{"formula": "tetragonal AgAl3Mn2", "sg": "P4/mmm, no. 123", "xc": "GGA-PBEsol", "remark": "without LO-TO splitting", "top zone-centre optical mode [1/cm]": 347}